Simulation summary

According to HSE, Pt2CuAl in P4/mmm has an electronic density of states near the Fermi level (within about 0.2 eV) of 0.157 states/eV per atom and a mean Fermi velocity ⟨v_F⟩ of 7.408 10⁵ m/s.